Computed values

When a nitrogen interstitial adjacent to carbon-site sulfur in 4H-SiC (on the hexagonal site of C, net spin 0 μB at charge +1 and 1 μB at charge 0, in a metastable form at charge 0) is calculated with HISS (remark: one charge is never the lowest (negative U); such values missed their lab check), the vertical photoionization energy for electron emission from charge state 0 is 1.09 eV and the vertical emission energy for radiative hole capture at charge state 0 is 2.59 eV.

When a boron interstitial in alpha-quartz SiO₂ (net spin 1 μB at charge 0 and 0 μB at charge -1, in a metastable form at charge -1) is calculated with HSE (remark: one charge is never the lowest (negative U); a lower electronic state was found; such energies were too low in their lab check), the vertical photoionization energy for electron emission from charge state -1 is 4.34 eV and the vertical emission energy for radiative hole capture at charge state -1 is 3.48 eV.

When an oxygen vacancy adjacent to hafnium-site barium in monoclinic HfO₂ [P2₁/c, #14] (on the O site with 3 Hf neighbours at a mean 2.08 Å, net spin 1 μB at charge -1 and 0 μB at charge -2) is calculated with r²SCAN (remark: such energies were too low in their lab check), the vertical photoionization energy for electron emission from charge state -2 is 1.03 eV.

We ran r²SCAN on titanium-site gold in rutile TiO₂ (net spin 1 μB at charge -2 and 0 μB at charge -3, in a metastable form at charge -2) (remark: depends on the cell's size; a lower state was found; such energies were too low in their lab check) and found that its vertical photoionization energy for electron emission from charge state -3 is 1.12 eV.

We ran HISS on hafnium-site rhodium in ordered Hf₀.₅Zr₀.₅O₂ [Pc, #7] (net spin 1 μB at charge -4 and 0 μB at charge -5, in a metastable form at charge -5) (remark: it has rearranged away from the named sites; one charge is never the lowest (negative U); such values missed their lab check) and found that its vertical photoionization energy for electron emission from charge state -5 is 1.68 eV.

We ran DD-r2SCAN on zirconium-site technetium in monoclinic ZrO₂ (net spin 1 μB at charge -2 and 2 μB at charge -3) (remark: the spin is unsure; a lower electronic state was found; one charge is never the lowest (negative U); such values missed their lab check) and found that its vertical photoionization energy for electron emission from charge state -3 is 2.40 eV.

When a gallium vacancy adjacent to gallium-site magnesium in β-Ga₂O₃ (on the Ga site with 4 O neighbours at a mean 1.84 Å and the Ga site with 4 O neighbours at a mean 1.84 Å, net spin 2 μB at charge +2 and 1 μB at charge +1) is calculated with HISS (remark: the same atoms are lower as another defect; the host also self-traps holes; such values missed their lab check), the vertical absorption energy for exciting a valence band electron to the defect at charge +2 is 2.78 eV.

We ran HSE on indium-site zinc in c-In₂O₃ (on the In site with 6 O neighbours at a mean 2.19 Å, net spin 2 μB at charge +1 and 1 μB at charge 0) (remark: the same atoms are lower as another defect; the host also self-traps holes; such energies were too low in their lab check) and found that its vertical absorption energy for exciting a valence band electron to the defect at charge +1 is 1.67 eV.